DFT results

According to DFT-LDA, Pb (Im-3m) (-0.5% uniaxial strain along [001]) has a density of states within about 0.2 eV of the Fermi level of 0.561 states/eV per atom, a mean Fermi velocity of 13.76 10⁵ m/s, an energy relative to the unstrained cell of -0.215 meV/atom and a uniaxial stress, positive in tension of 0.308 GPa.